Computed values

With HSE06 on r2SCAN geometries, we obtain for a Zn atom (bonded to 4 O; 3.23 Å from the defect) at an O vacancy holding two H (charge +2; as one H on metal and a hydroxyl; the missing O was bonded to 2 In, 1 Ga and 1 Zn; nearest metals Ga at 2.0 Å, In at 2.2 Å, Zn at 2.5 Å, In at 2.5 Å and Zn at 3.2 Å) in amorphous InGaZnO4 (remark: such values missed their lab check; a learned potential made the glass) a C_Q(⁶⁷Zn) of -25.3 MHz.